Calculated properties

1. Nb₅Te₄ (I4/m, no. 87), B-on-Te substitution (B(Te)), 1 in 12: GGA-PBEsol energy of substitution 1.2 eV
2. Pb2HgO2Cl2 (C2/m): HSE calculated lowest direct band-gap energy E_dir 3.528 eV